Simulation summary

| Formula | Case | Theory | Remark | Segregation energy from a substitutional site in bulk Al (negative if bound) [eV] |
|---|---|---|---|---|
| Si solute atom at the [1-10]-axis Σ11 symmetric tilt CSL boundary on the (332) plane of fcc Al | substituting for Al 0.6 Å from the boundary plane, one solute atom per 1.12 nm² | r2SCAN | this method missed its lab check | -0.32 |